Simulation summary

* cubic scandia (space group Ia-3), Sb at the Sc position (Sb_Sc), 8a site, CN = 6 (O), d_avg = 2.12 Å: r2SCAN antimony Bader net charge at a total defect charge of +2 3.09 e, antimony Bader net charge at a total defect charge of 0 1.99 e
* inverse spinel zinc orthostannate (space group P4_122), Sb at the Zn position (Sb_Zn), 4c Wyckoff site, 4 O neighbors, mean distance 1.99 Å: r2SCAN antimony Bader net charge at a total defect charge of +3 2.89 e, antimony Bader net charge at a total defect charge of +2 2.43 e, antimony Bader net charge at a total defect charge of +1 2.04 e
* Zn4SeS3 (space group P-43m), Sb at the Se position (Sb_Se), ordered alloy: r2SCAN antimony Bader net charge at a total defect charge of +5 1.29 e, antimony Bader net charge at a total defect charge of +1 -0.14 e, antimony Bader net charge at a total defect charge of -1 -0.56 e
* alpha-tin monoxide (space group P4/nmm), Sb at the Sn position (Sb_Sn): r²SCAN+rVV10 antimony Bader net charge at a total defect charge of +1 1.83 e
* unpassivated clean AlAs(110) surface, reaction Sb (adatom) + As (top layer) → Sb (top layer) + As (adatom) (incorporation of an adatom), 1.36 nm² supercell: r²SCAN+rVV10 Bader charge of the Sb atom (as an adatom) -0.33 e, Bader charge of the Sb atom (in the top layer) -1.61 e
* clean InP(001)-2×4 with mixed dimers, neutral Sb atom on P's site, 2.77 nm² cell: r²SCAN+rVV10 Bader charge of the Sb atom (in the top atomic layer) -0.41 e, Bader charge of the Sb atom (in the third atomic layer) -0.60 e, Bader charge of the Sb atom (in the fifth atomic layer) -0.57 e, Bader charge of the Sb atom (in the seventh atomic layer) -0.59 e
* GeSi3 (space group P-4m2), Sb on Ge's site, an ordered alloy: r2SCAN (remark: may be far off, from a poor partition) antimony Bader net charge at a total defect charge of +1 -0.38 e